Crystal & System & Theory & Remark & Result \\
\hline
a-In-Ga-Zn-O (In:Ga:Zn = 2:2:1) containing an F_i defect & fluoride site at q = -1, bond lengths F–In 2.20 and 2.28 Å, F–Zn 2.29 Å, E_F at the CBM, relative to ½F2 & HSE06 (relaxed in HSE06) & a learned potential made the glass; not checked against measurements; one site in one model & formation energy at charge -1 -2.94 eV \\
Ru(cyclo[CCHCHCHCH]) adsorbed on Ru(0001) precovered with 3.9 O per nm² & slab area 1.02 × 10⁻¹⁴ cm² per cell & rev-vdW-DF2 & this method missed its lab check on clean surfaces & formation energy with Ru(s), CH4(g) and H2(g) as reference states 6.37 eV; change in E_ads with respect to the pristine surface (positive = less strongly bound) 0.98 eV \\
C(CHC)CCCHCH ring adsorbed on Rh(211) & - & rev-vdW-DF2 & this method missed its lab check & formation energy w.r.t. CH4(g) + H2(g) 7.23 eV \\
one N atom replacing one O atom in a-InGaZnO4 at a reduced density of 5.53 g/cm³ & O site with bonds to Ga (1.81, 1.90 Å) and In (2.14 Å) before defect formation, ε_F at the CBM, μ = ½E(N2) and ½E(O2) & HSE06 hybrid DFT & a learned potential made the glass; not checked against measurements, and a related check on crystals missed; one site in one model & formation energy at charge +1 5.97 eV; formation energy at charge -1 4.06 eV \\